{"formula": "ZrNiSi2", "sg": "Cmcm", "xc": "DFT-r2SCAN", "mean net atomic charge of Zr from Bader analysis [e]": 1.59, "mean net atomic charge of Ni from Bader analysis [e]": -1.22, "mean net atomic charge of Si from Bader analysis [e]": -0.19}